Compound  Symmetry  System  Method  Remark  Surface energy [J/m²]  experiment
Ni  Fm-3m  (001) facet, 10.4 Å film  PET-OMat-S (machine-learned potential)  -  2.44  Ni (Fm-3m): mean surface energy 2.28 J/m² (solid-vapor surface)
SnPdCu2  P2_1/m  (010) facet, 6.6 Å film  GGA-PBEsol  -  1.17  -
Heusler SnFeRu2  -  (110) facet, 6.5 Å film  GGA-PBEsol  -  2.05  -
Pb6SSe5  C2/m  (010) surface, 13.1 Å film  GGA-PBE  -  0.27  -
LaIrSi3  I4mm  (100) surface, 6.4 Å film  r²SCAN  doubtful: it includes the strain energy of another functional's geometry  1.31  -
rock-salt PbSe  -  (110) facet, 8.8 Å film  r2SCAN+rVV10  -  0.45  -
GeO2  Pa-3  (001) surface, 7.1 Å film  r²SCAN  doubtful: it includes the strain energy of another functional's geometry  1.63  -
Ag3Cd  P63/mmc  (0001) surface, 4.8 Å film  r²SCAN  doubtful: it includes the strain energy of another functional's geometry  0.76  -
BaSe2  C2/c  (010) facet, 12.0 Å film  r²SCAN  -  0.61  -
Al4P2AsSb  R3m  (11-20) surface, 6.1 Å film  GGA-PBE  -  0.69  -
CsGeBr2Cl  Cm  (010) facet, 8.0 Å film  GGA-PBE  -  0.06  -
CoN  F-43m  (110) surface, 7.5 Å film  PET-OMat-S (machine-learned potential)  -  1.08  -
NbHfCN  R3m  (11-20) facet, 7.9 Å film  PET-OMAD-S (machine-learned potential)  -  3.07  -
ordered W0.25Mo0.75  Immm  (010) facet, 4.4 Å film  GGA-PBEsol  -  3.12  -
TiAu2MgGe2  R3m  (11-20) facet, 6.4 Å film  RPBE  doubtful: it includes the strain energy of another functional's geometry  0.81  -
tetragonal gamma-AlLiO2  -  (001) facet, 4.7 Å film  revTPSS  doubtful: it includes the strain energy of another functional's geometry  1.67  -